First-principles data

orthorhombic Al6RuCo5 (space group Cmmm); DFT-r2SCAN; ρλ along the worst axis 26.0 ×10⁻¹⁶ Ω m²
SrCa6La (space group C2/m); DFT-r2SCAN; ρλ along the worst axis 68.4 ×10⁻¹⁶ Ω m²